Computed values

monoclinic Bi1 Pb1 Pd2 (110) surface in Cm, monoclinic, Bi-terminated, with Pd beneath
functional: r²SCAN
vacuum work function: 4.31 eV